{"compound": "SiH2Cl2 adsorbed on Pt(111)-(2×2)-O with 0.25 ML O in fcc hollows", "system": "coverage 0.94 per nm², reacted: split into SiCl2 (on O and Pt), H (on Pt) and OH (with O from the surface, unbound), 2 Si-H bonds opened", "method": "rev-vdW-DF2", "remark": "not checked against measurements; other products may be lower", "reactive adsorption energy relative to the gas-phase molecule (negative = exothermic) [eV]": -3.55}
{"compound": "bixbyite In2O3", "space_group": "#206", "system": "Zn_In defect, C2-symmetric In site, charge +3, 2 unpaired electrons, no free-carrier scattering, 1e20 defects/cm³", "method": "HSE06 (partly with r²SCAN force constants) + T-matrix and Boltzmann transport", "remark": "the same calculation in r2SCAN missed its lab check on dopants that give free carriers; the defect's scattering is probably a little low; leaves out scattering by the defect's spin or reorientation; rough, as an atom is too loosely held to be harmonic", "lattice thermal conductivity κL at 200 K [W/m-K]": 12.1, "lattice thermal conductivity κL at 400 K [W/m-K]": 6.85, "lattice thermal conductivity κL at 600 K [W/m-K]": 5.06}
{"compound": "Si30B8O72 glass (a borosilicate with cation ratio B:Si = 4:15)", "system": "reaction Si-O + NH3 → Si-NH2 + H-O of one molecule with one Si-O bond, at one 1.62 Å bond picked for a low transition state, with the attacked Si bonded to 4 O, and the leaving O to 1 B and 1 Si at an angle of 126° to the bond, in the product", "method": "r²SCAN+rVV10", "remark": "the glass is a bond-switching model; other bonds change too", "distance between the attacked Si and the leaving O [Å]": 3.39, "d(Si–N) between the attacked atom and the N from the molecule [Å]": 1.70, "N(molecule)–H(transferred) distance [Å]": 2.99, "distance d(O–H) between the leaving and transferred atoms [Å]": 0.97}
{"compound": "(10-10) face of AlN with no preadsorbed species", "system": "etch step *NH2 + *NH → *N + NH3(g) (NH3 forming from NH2 and a neighbouring NH; once the site has reacted with 3 HBr), 0.93 nm² cell", "method": "rev-vdW-DF2//r²SCAN+rVV10", "remark": "not checked against measurements; the initial surface may have a lower form", "reaction energy E_rxn with the separated products as the final state [eV]": 4.07, "reaction energy with the products still on the surface, before desorption [eV]": 2.67}
{"compound": "sinoite (Si2N2O)", "system": "N_O-N_O complex, charge -1, spin 1/2, about Cs symmetry, nucleus: Si with 1 O at 1.62 Å and 3 N at 1.72 to 1.73 Å, 3.14 Å from the atom with the most spin, mean of 2 alike", "method": "PBEsol on HSE06 geometries", "remark": "this charge is never the stable one", "N↑ − N↓ in the atom's Voronoi cell [electrons]": 0.000}
{"compound": "O at the N site near the GaN(0001) interface with Al2O3 on top", "system": "3.5 Å into the GaN from interface 2, the N face, (000-1), of GaN against Al2O3, at a site bonded to 4 Ga", "method": "HISS", "remark": "one site in one model; shallow levels aren't counted", "stable charge state across the GaN band gap [e]": 1}
{"compound": "Zn/Hf co-substituted AlN in the layered hexagonal phase, kept flat, with cation-site fractions of 16.7% and 16.7%, respectively", "system": "clamped to the wurtzite phase's (0001) plane at -3% biaxial strain, one quasi-random Al32Zn8Hf8N48 cell", "method": "DFT (LDA)", "remark": "not checked against measurements", "unit-cell edge length a [Å]": 3.097, "unit-cell parameter c [Å]": 4.902}
{"compound": "Cl⁻ + ZrCl2(NiPr2)⁺ (rearranged) ion-pair channel of gas-phase ZrCl3(NiPr2) under electron impact", "method": "ωB97M-V//ωB97X-D3(BJ)", "remark": "not checked against measurements", "0 K thermochemical threshold energy [eV]": 7.80}